DFT results

Q: What does rev-vdW-DF2 give for Pr4Ge2I3 (space group P-3m1)?
A: The density is 5.98 g/cm³, the energy above competing phases is 10 meV/atom and the states at Fermi level is 0.31 per eV per atom.

Q: What does r2SCAN meta-GGA give for Sc<sub>2</sub>Hf<sub>2</sub>N<sub>3</sub> (space group C2/m, No. 12)?
A: The share of the positive part of the expansion at 300 K that modes with a negative Grüneisen parameter cancel, by r2SCAN is 0.00 % and the mean linear thermal expansion at 300 K in the full quasi-harmonic approximation by r2SCAN is 6.5 10⁻⁶/K.